{"compound": "TmSF", "space_group": "P6_3/mmc", "method": "r²SCAN", "remark": "4f moments left out", "magnetization M [μB/atom]": 0.00}
{"compound": "calcium magnesium tungstate", "space_group": "R3", "method": "LDA", "magnetization M [μB/atom]": 0.00}
{"compound": "Be2Ta3", "space_group": "P4/mbm", "method": "r²SCAN", "magnetization M [μB/atom]": 0.00}
{"compound": "Sc2ZrAlC2", "space_group": "P63/mmc", "method": "PBEsol", "magnetization M [μB/atom]": 0.00}
{"compound": "BiBaRb", "space_group": "P6_3/mmc", "method": "r²SCAN+rVV10", "magnetization M [μB/atom]": 0.00}
{"compound": "IrCa4Li3N4", "space_group": "Pmmm", "method": "r²SCAN", "magnetization M [μB/atom]": 0.00}
{"compound": "Zn3Rb2Te4", "space_group": "C222", "method": "r²SCAN+rVV10", "magnetization M [μB/atom]": 0.00}
{"compound": "Rh4Mg3As", "space_group": "Im-3m", "method": "r²SCAN", "magnetization M [μB/atom]": 0.00}
{"compound": "Al2Pt5Sc", "space_group": "I4/mmm", "method": "r²SCAN", "magnetization M [μB/atom]": 0.00}
{"compound": "Sn2Cu2YLu", "space_group": "P3m1", "method": "r²SCAN", "magnetization M [μB/atom]": 0.00}
{"compound": "AlBr2O6Cl", "space_group": "P1", "method": "r²SCAN", "magnetization M [μB/atom]": 0.00}
{"compound": "Ni3Pd3Si2P", "space_group": "P-62m", "method": "r²SCAN", "magnetization M [μB/atom]": 0.00}
{"compound": "LuRbF4", "space_group": "P4/mbm", "method": "r²SCAN", "magnetization M [μB/atom]": 0.00}
{"compound": "Al4NiYb", "space_group": "Cmcm", "method": "r²SCAN", "magnetization M [μB/atom]": 0.00}
{"compound": "RuNb2B2", "space_group": "P4/mbm", "method": "r²SCAN", "magnetization M [μB/atom]": 0.00}
{"compound": "calcium oxide", "space_group": "P6_3/mmc", "method": "r²SCAN", "magnetization M [μB/atom]": 0.00}
{"compound": "AlLi2Cl5", "space_group": "P-1", "method": "r²SCAN+rVV10", "magnetization M [μB/atom]": 0.00}
{"compound": "Ruddlesden–Popper SnCs2I2Cl2", "space_group": "I4/mmm", "method": "r²SCAN+rVV10", "magnetization M [μB/atom]": 0.00}
{"compound": "BiBa2Br", "space_group": "R-3m", "method": "r²SCAN+rVV10", "magnetization M [μB/atom]": 0.00}
{"compound": "LiH2SI", "space_group": "Pmma", "method": "r²SCAN+D4", "magnetization M [μB/atom]": 0.00}
{"compound": "SnSr2I6", "space_group": "R-3m", "method": "r²SCAN+rVV10", "magnetization M [μB/atom]": 0.00}
{"compound": "NbLiTeO6", "space_group": "P312", "method": "vdW-DF-cx", "magnetization M [μB/atom]": 0.00}
{"compound": "rhenium triboride", "space_group": "P-6m2", "method": "r²SCAN", "magnetization M [μB/atom]": 0.00}
{"compound": "BBO", "space_group": "Pbcn", "method": "r²SCAN", "magnetization M [μB/atom]": 0.00}
{"compound": "Li2SiS3", "space_group": "Cmc21", "method": "r²SCAN", "magnetization M [μB/atom]": 0.00}
{"compound": "CsRbNa2O4", "space_group": "P-3m1", "method": "r²SCAN", "magnetization M [μB/atom]": 0.00}
{"compound": "HfNaCsF6", "space_group": "F-43m", "method": "r²SCAN", "magnetization M [μB/atom]": 0.00}
{"compound": "GaBiO3", "space_group": "Cmcm", "method": "HSE06", "magnetization M [μB/atom]": 0.00}
{"compound": "TcSc", "space_group": "Pm-3m", "method": "r²SCAN", "remark": "the magnetic order is undecided", "magnetization M [μB/atom]": 0.50}
{"compound": "ZrPH", "space_group": "F-43m", "method": "r²SCAN", "magnetization M [μB/atom]": 0.00}
{"compound": "Bi2Pb3O3", "space_group": "P2_1/m", "method": "r²SCAN+rVV10", "magnetization M [μB/atom]": 0.00}
{"compound": "Re3Ba5O15Br", "space_group": "P6_3cm", "method": "r²SCAN+rVV10", "magnetization M [μB/atom]": 0.00}